Calculated properties

r2SCAN+rVV10 gives interstitial Pt in cadmium telluride a Bader charge of the Pt atom in charge state +1 of -0.48 e and a Bader charge of the Pt atom in charge state 0 of -0.57 e.